First-principles data

SrYF5 (C2/c, No. 15), H replacing F (2-fold site), 1 in 20 / r²SCAN / substitution energy 5.34 eV
La2RuNi3Si4 (P-4m2), Cu substituting for Ru, 1 in 4 / HSE / substitution energy 1.40 eV
Ir2AuZn4 (Cmmm), Al substituting for Zn (11-fold site), 1 in 16 / HSE / substitution energy -1.15 eV
Cd4OF6 (P42/nmc, No. 137), H replacing F (site 1 of 2), 1 in 24 / GGA-PBEsol / substitution energy 3.69 eV